DFT results

* hexagonal RhMo3 in #194: r²SCAN+SOC density of states within about 0.2 eV of the Fermi level 1.168 states/eV per atom
* tetragonal In2NbTi in #123: r²SCAN-L density of states within about 0.2 eV of the Fermi level 0.545 states/eV per atom, mean Fermi velocity 4.336 10⁵ m/s
* monoclinic ThAg2Rb2O4 in #12: r²SCAN+D3(BJ) formation energy -1.9 eV/atom
* tetragonal Al2Nb3 in #127: PBEsol (remark: without LO-TO splitting) highest zone-center phonon 476 cm-1